Calculated properties

Within binary-encounter-Bethe (BEB) theory on G0W0 levels//ωB97X-D3(BJ), gaseous V(NMe2)4 (name: tetrakis(dimethylamido)vanadium) (remark: not checked against measurements) is found to have an electron-impact total ionization cross section (TICS) at 50 eV of 38.5 Å², an electron-impact total ionization cross section (TICS) at 70 eV of 40.6 Å², an electron-impact total ionization cross section (TICS) at 100 eV of 39.5 Å², an electron-impact total ionization cross section (TICS) at 200 eV of 31.3 Å², an electron-impact total ionization cross section (TICS) at 500 eV of 18.4 Å² and an electron-impact total ionization cross section (TICS) at 1000 eV of 11.2 Å².
Within optB88-vdW//rev-vdW-DF2, the decomposition of adsorbed Ti(CH<sub>3</sub>)Cl<sub>3</sub> to adsorbed Ti(CH<sub>3</sub>)Cl<sub>2</sub> and adsorbed Cl on silicon-terminated C54 TiSi<sub>2</sub>(111) with 17.6 preadsorbed titanium atoms per square nanometer (slab area 1.36 × 10⁻¹⁴ cm² per cell) (remark: the same calculation in rev-vdW-DF2 missed its lab check on clean surfaces' barriers; the program warned about an electronic state; it may split as it lands) is found to have an activation energy from the adsorbed reactant of 0.18 eV.
Within r²SCAN+rVV10 on rev-vdW-DF2 geometries, an ordered monolayer of the thiol C11H22S (R-SH → RS* + ½ H2, R = undec-10-enyl) on bare Ag(111) surface (packing density 3.97 molecules/nm², 2 per supercell) (remark: this kind of calculation missed its lab check; without the metal adatoms that real thiolates bind; such changes were mostly too negative) is found to have a work function shift ΔΦ on coating of -0.37 eV.
gaseous CHFCl2 (name: dichlorofluoromethane) was studied in G0W0@ωB97X-D3(BJ)//ωB97X-D3(BJ), where its IE of occupied level 7, numbered from the top with degenerate levels merged equals 19.2 eV.
Within r²SCAN on r²SCAN+rVV10 geometries, an N atom (bonded to 2 C and Hf, and to In of the surface; one of 2 alike) of intact adsorbed HfCp(NMe2)3 on bare bixbyite In2O3(111) (coverage 0.56 per nm²) (remark: at best metastable, as a reacted form is lower) is found to have a ground-state partial charge on N from Bader analysis of -1.26 e, a net Bader charge of the core-ionized nitrogen atom, core-hole charge included of -1.20 e, an increase in the adsorbate's Bader electron population with the core hole (an overestimate of the charge transfer) of 0.23 and a range of initial-state N 1s core-level shifts among like atoms (max − min) of 0.08 eV.
Within r²SCAN+rVV10, a gain peak (mostly the O-H stretch of hydrogen-bonded OH bonded to Si) in the infrared difference spectrum (after less before, reacting groups only, field normal to the surface, 20 cm-1 line width) of the step O-H* + SiMe3(NC4H8) → O-SiMe2(NC4H8)* + CH4 on OH-terminated α-cristobalite SiO<sub>2</sub>(101) with 4.9 single Si-OH groups per nm² (computational cell 1.6 nm² in area) (remark: such values missed their lab check in r2SCAN+rVV10; the product may have lower forms) is found to have a harmonic vibrational wavenumber ν̃ of 2354 1/cm.
Within RPBE//r²SCAN+rVV10, the reaction InMe2* → InMe* + Me* (further dissociation; following InMe3 → InMe2* + Me*; the grafted In is bonded to two O of the surface) on bare wz-ZnO(10-10) surface (slab model with a 1.34 nm² lateral cell) (remark: not checked against measurements) is found to have a reaction energy of 0.33 eV and a reaction energy to the product, at the best site found of 0.40 eV.
La on Al's site next to interstitial O in α-Al2O3 (R-3c) (charge -1, spin 1/2, about C1 symmetry, nucleus: Al with 7 O at 1.84 to 2.12 Å, 1.85 Å from the atom with the most spin) was studied in HSE06 (remark: this charge is never the stable one; the isotropic part lacks core polarization), where its aluminum-27 A-tensor principal value closest to zero equals -27.2 MHz, its principal ²⁷Al hyperfine coupling of second-largest magnitude equals -30.6 MHz and its largest-magnitude principal component of A(²⁷Al) equals -31.7 MHz.
gaseous PdCl2(tmeda) (name: dichloro(tetramethylethylenediamine)palladium) was studied in binary-encounter-Bethe (BEB) theory on G0W0 levels//ωB97X-D3(BJ) (remark: not checked against measurements), where its electron-impact total ionization cross section (TICS) at 70 eV equals 36.8 Å², its electron-impact total ionization cross section (TICS) at 100 eV equals 35.7 Å², its electron-impact total ionization cross section (TICS) at 200 eV equals 28.4 Å², its electron-impact total ionization cross section (TICS) at 500 eV equals 16.7 Å² and its electron-impact total ionization cross section (TICS) at 1000 eV equals 10.1 Å².
GaSb (F-43m) at a substitutional Si doping level of 5.5×10²⁰ cm⁻³ (Ga-site dopant fraction x = 3.12%) (ordered neutral dopants, r2SCAN+rVV10 lattice parameters of the pristine host, spin-orbit coupling neglected) was studied in r2SCAN (remark: the same calculation in HSE06 missed its lab check; the sampled k-points may miss some valleys), where its Fermi level with the valence band maximum set to zero equals 0.987 eV, its absorption-edge blueshift equals 0.529 eV, its electron optical effective mass equals 0.174 m0 and its unscreened Drude plasma energy equals 2.08 eV.
Within HSE06 on r²SCAN geometries, an O atom (bonded to 1 In and 3 Zn; 3.00 Å from the defect) at an O vacancy (charge 0; the missing O was bonded to 4 Zn; nearest metals Zn at 1.4 Å, Zn at 1.6 Å, Zn at 1.7 Å, Zn at 2.3 Å and Zn at 3.1 Å) in amorphous indium-zinc oxide (1:2 In:Zn) (remark: such values missed their lab check; a learned potential made the glass) is found to have a C_Q(¹⁷O) of -3.12 MHz.
V substituting for Si at the C-core vacancy-type Frank partial dislocation in hexagonal silicon carbide (P6<sub>3</sub>mc, no. 186) (4H polytype, b = 1/4[0001], line direction ⟨11-20⟩, fault plane (0001), lowest-energy core found, one defect every 12.3 Å along the line) was studied in HSE06 on r²SCAN geometries (remark: the same calculation in r2SCAN missed its lab check in Si), where its defect–dislocation binding energy at E<sub>F</sub> = E<sub>V</sub> + 0.74 eV, positive for attraction equals 1.51 eV and its defect–dislocation binding energy at E<sub>F</sub> = E<sub>V</sub> + 2.27 eV, positive for attraction equals 2.05 eV.